DFT results

Si3Sb4 [P63/m] | r2SCAN meta-GGA | heat of formation: 0.42 eV/atom
Ru3HgSiGe [I4/mmm] | HSE06 hybrid DFT | heat of formation: -0.29 eV/atom
Pb2Cd2S3Te [Cm] | PET-MAD-S 1.6 (machine-learned potential) | heat of formation: -0.63 eV/atom
orthorhombic ordered Zn0.5Hg0.5S0.5Te0.5 [Pmm2, no. 25] | r2SCAN meta-GGA | heat of formation: -0.46 eV/atom